{"formula": "theta-TaN", "sg": "P-6m2", "case": "-1.5% equibiaxial strain in (0001)", "xc": "r2SCAN", "DOS near EF (about ±0.2 eV) [states/eV per atom]": 0.027, "strain energy per atom [meV/atom]": 13.34, "mean biaxial stress (tension positive) [GPa]": -13.35}
{"formula": "ordered CdGa1.5Al1.5", "sg": "P-4m2", "xc": "PBE", "DOS near EF (about ±0.2 eV) [states/eV per atom]": 0.373}
{"formula": "ordered In0.25Al0.75", "sg": "P-6m2", "case": "same cell size and shape as CdAl3", "xc": "r2SCAN", "remark": "doubtful", "DOS near EF (about ±0.2 eV) [states/eV per atom]": 0.384, "average Fermi velocity [10⁵ m/s]": 12.49}
{"formula": "ordered TiS0.5Se1.5", "sg": "P3m1", "xc": "LDA", "DOS near EF (about ±0.2 eV) [states/eV per atom]": 0.306, "isotropic shear modulus μ (Hill approximation) [GPa]": 32.28, "VRH Young's modulus [GPa]": 78.76, "elastic stiffness constant C11 [GPa]": 136.2, "elastic stiffness constant C12 [GPa]": 31.94, "elastic stiffness constant C13 [GPa]": 17.49}
{"formula": "L12 Pt3Ga", "sg": "Pm-3m", "xc": "r²SCAN+rVV10", "DOS near EF (about ±0.2 eV) [states/eV per atom]": 0.610, "average Fermi velocity [10⁵ m/s]": 3.679}
{"formula": "Mo3C2", "sg": "P6_3/mmc", "xc": "LDA", "DOS near EF (about ±0.2 eV) [states/eV per atom]": 0.599}
{"formula": "WZrS2", "sg": "Pmm2", "case": "-2% axial strain in the [010] direction", "xc": "rev-vdW-DF2", "DOS near EF (about ±0.2 eV) [states/eV per atom]": 0.509, "average Fermi velocity [10⁵ m/s]": 4.837, "uniaxial stress σ (positive in tension) [GPa]": -4.969}
{"formula": "W", "sg": "Im-3m", "xc": "LDA", "DOS near EF (about ±0.2 eV) [states/eV per atom]": 0.476, "average Fermi velocity [10⁵ m/s]": 8.409}
{"formula": "MnZrSr2O6", "sg": "P4/mmm", "xc": "SCAN", "remark": "not the ground state; doubtful", "DOS near EF (about ±0.2 eV) [states/eV per atom]": 0.066, "spin polarisation in the vicinity of the Fermi level [%]": -26.70}
{"formula": "HfVS2Se2", "case": "free-standing 2D crystal", "xc": "PBEsol", "DOS near EF (about ±0.2 eV) [states/eV per atom]": 0.447, "spin polarisation in the vicinity of the Fermi level [%]": 73.98, "maximum local spin moment [μ_B]": 1.087}
{"formula": "zinc blende NbN", "sg": "F-43m", "xc": "PBE", "DOS near EF (about ±0.2 eV) [states/eV per atom]": 0.684}
{"formula": "body-centered cubic K", "xc": "AM05", "DOS near EF (about ±0.2 eV) [states/eV per atom]": 0.747, "average Fermi velocity [10⁵ m/s]": 8.344, "Drude ħω_p (rms average over x, y and z) [eV]": 4.168, "ρ0λ averaged over transport directions [10⁻¹⁶ Ω m²]": 22.26, "lab value": "plasma energy = 3.72 eV (bcc, optical)"}
{"formula": "Ag2SrAs2", "sg": "P4/nmm", "xc": "PBE", "DOS near EF (about ±0.2 eV) [states/eV per atom]": 0.294}
{"formula": "ordered NiGe0.5Si0.5", "sg": "Pmc2_1", "case": "+3% equibiaxial strain in (001), other strain components zero", "xc": "PBEsol", "DOS near EF (about ±0.2 eV) [states/eV per atom]": 0.313}
{"formula": "L12 Cu3Pd", "case": "+1% equibiaxial strain in (111)", "xc": "r2SCAN", "DOS near EF (about ±0.2 eV) [states/eV per atom]": 0.344, "average Fermi velocity [10⁵ m/s]": 6.882, "strain energy per atom [meV/atom]": 2.361, "mean biaxial stress (tension positive) [GPa]": 2.829}
{"formula": "OsLiO3", "sg": "R-3c", "case": "-1.5% equibiaxial strain in (0001)", "xc": "PBEsol", "DOS near EF (about ±0.2 eV) [states/eV per atom]": 0.565, "strain energy per atom [meV/atom]": 4.175, "mean biaxial stress (tension positive) [GPa]": -4.587}
{"formula": "TaHfSSe3", "sg": "P3m1", "xc": "PBE", "DOS near EF (about ±0.2 eV) [states/eV per atom]": 0.413}
{"formula": "V2HfCN2", "sg": "I4/mmm", "case": "on the lattice of Zr2HfCN2", "xc": "PBE", "DOS near EF (about ±0.2 eV) [states/eV per atom]": 0.842, "spin polarisation in the vicinity of the Fermi level [%]": 61.07, "maximum local spin moment [μ_B]": 1.276}
{"formula": "HfS2", "sg": "P63/mmc", "xc": "LDA", "remark": "doubtful", "DOS near EF (about ±0.2 eV) [states/eV per atom]": 0.135}
{"formula": "Zn2NiPd", "sg": "P4/mmm", "xc": "r2SCAN", "DOS near EF (about ±0.2 eV) [states/eV per atom]": 0.399, "average Fermi velocity [10⁵ m/s]": 6.178}
{"formula": "SnAu3", "sg": "P-6m2", "xc": "PBE", "DOS near EF (about ±0.2 eV) [states/eV per atom]": 0.314, "average Fermi velocity [10⁵ m/s]": 11.41}
{"formula": "ZrH2", "sg": "Fm-3m", "case": "on the lattice of TiH2", "xc": "r2SCAN", "DOS near EF (about ±0.2 eV) [states/eV per atom]": 0.348, "average Fermi velocity [10⁵ m/s]": 3.200, "elastic stiffness constant C11 [GPa]": 212.9, "elastic stiffness constant C12 [GPa]": 405.7, "elastic stiffness constant C44 [GPa]": -95.46}
{"formula": "TaW3Ag", "sg": "Cm", "case": "at 7.5 GPa", "xc": "PBE", "DOS near EF (about ±0.2 eV) [states/eV per atom]": 0.627}
{"formula": "InNiCu2", "sg": "F-43m", "case": "at 10 gigapascals", "xc": "r2SCAN", "DOS near EF (about ±0.2 eV) [states/eV per atom]": 0.375, "average Fermi velocity [10⁵ m/s]": 9.023}
{"formula": "CuPt3", "sg": "Pmmm", "case": "-1.2% axial strain in the [001] direction", "xc": "SCAN", "DOS near EF (about ±0.2 eV) [states/eV per atom]": 1.230, "average Fermi velocity [10⁵ m/s]": 2.963}
{"formula": "Ti2CO", "sg": "R-3m", "case": "-1% equibiaxial strain in (11-20)", "xc": "LAK", "DOS near EF (about ±0.2 eV) [states/eV per atom]": 0.385}
{"formula": "MnTiCa2O6", "sg": "P4/mmm", "xc": "AM05", "remark": "not the ground state; doubtful", "DOS near EF (about ±0.2 eV) [states/eV per atom]": 0.088, "spin polarisation in the vicinity of the Fermi level [%]": 92.93}
{"formula": "Y2Re2AlSb", "sg": "Amm2", "case": "on the lattice of Y2Mn2AlSb", "xc": "PBE", "DOS near EF (about ±0.2 eV) [states/eV per atom]": 0.613}
{"formula": "MnP-type NiSi", "sg": "Pnma", "case": "-1.6% equibiaxial strain in (010)", "xc": "PBEsol", "DOS near EF (about ±0.2 eV) [states/eV per atom]": 0.239, "mean biaxial stress (tension positive) [GPa]": -2.680}
{"formula": "InPt5As", "sg": "P4/mmm", "xc": "r2SCAN", "DOS near EF (about ±0.2 eV) [states/eV per atom]": 0.160}
{"formula": "Co2SrAs2", "sg": "I4/mmm", "xc": "PBE", "DOS near EF (about ±0.2 eV) [states/eV per atom]": 0.658, "spin polarisation in the vicinity of the Fermi level [%]": 26.04, "maximum local spin moment [μ_B]": 0.507}
{"formula": "Ti2MoPt", "sg": "Fm-3m", "xc": "PBE", "remark": "doubtful", "DOS near EF (about ±0.2 eV) [states/eV per atom]": 0.364}